r²SCAN+rVV10 run on HfSe2S3 (Cmcm) finished: formation energy = -0.7 eV per atom